First-principles data

[rSCAN] KH2MnPO5 [Pmn21], (100) surface, 11.3 Å film (remark: not the ground state): maximum local spin moment = 4.561 μB
[DFT (r2SCAN)] ordered BaGa₀.₅Al₀.₅ [#160]: lattice constant a = 4.498 Å, lattice constant c = 27.83 Å
[DFT-PBEsol] ε-FeSi [P213], V substituting for Si, 1 in 16 (remark: doubtful): ΔE_sub = 0.87 eV
[HSEsol] CsClF₆ [#166], (112̄0) surface, thickness t = 14.3 Å: ionization energy = 8.59 eV
[hybrid DFT (HSE06)] Cr₂CoB₂ [#127], (101) surface, thickness t = 5.2 Å (remark: doubtful): WF = 4.00 eV
[OFR2] Ag₂Al [#10], Li_Ag center (next to 10 Ag and 2 Al), site fraction 1/16 (remark: doubtful): density of states N(E) averaged over approximately E_F ± 0.4 eV = 0.265 states/eV per atom
[vdW-DF3-opt1] Mg6In2N [Fm-3m], (111) surface, 20.4 Å film: WF = 3.99 eV
[DFT-PBEsol] IrSn [#164], Lu_Ir center, site fraction 1/18: lattice constant a = 3.987 Å, lattice constant c = 5.663 Å, mean dopant–neighbour distance over the 8 closest atoms = 2.914 Å, volumetric strain based on volume per atom = 1.516 %